| Compound | Space group | System | Method | Remark | Result |
|---|---|---|---|---|---|
| 4H-SiC | P63mc | Be on Si's site next to Ti on Si's site, 4H polytype, charge 0, spin 1, on the hexagonal site of Si and the quasi-cubic site of Si, about Cs symmetry | DD-PBE0 on HSE06 geometries | - | total spin-up minus spin-down population of the Be atoms 0.11 electrons; total spin-up minus spin-down population of the C atoms 1.70 electrons; total spin-up minus spin-down population of the Si atoms 0.09 electrons; total spin-up minus spin-down population of the Ti atoms 0.10 electrons |
| monoclinic HfO2 | - | defect pair of a S substitutional on O and a Lu substitutional on Hf, charge 0, spin 1/2, on the O site with 3 Hf at a mean 2.08 Å, about C1 symmetry, nucleus: S with 2 O at 2.35 to 2.57 Å, 3 Hf at 2.44 to 2.76 Å and 1 Lu at 2.89 Å, part of the defect and with the most spin | HSE06 | this charge is never the stable one; the isotropic part lacks core polarization | ³³S principal hyperfine coupling constant of smallest magnitude -30.7 MHz; ³³S principal hyperfine coupling constant of intermediate magnitude -31.2 MHz; ³³S A-tensor eigenvalue with the largest absolute value 149 MHz |
| product complex for the gas-phase ligand-exchange reaction RhCl3 + SiH(CH3)3 → RhHCl2 + SiCl(CH3)3 | - | multiplicity: singlet | ωB97X-D3(BJ) | - | sum of Hirshfeld charges on the atoms of the first reactant -0.24 e |
| amorphous oxide with a metal composition of In:Ga:Zn = 2:1:1 | - | O atom (bonded to 2 In, 1 Ga and 1 Zn; 2.86 Å from the defect) at interstitial H (charge +1; as a hydroxyl; nearest metals Zn at 2.5 Å, In at 2.6 Å, Zn at 2.7 Å, Ga at 2.9 Å and Zn at 2.9 Å) | r2SCAN | such values missed their lab check; a learned potential made the glass; includes a lasting rearrangement of the glass | ¹⁷O QCC (C_Q) -1.42 MHz; quadrupolar asymmetry 0.32 |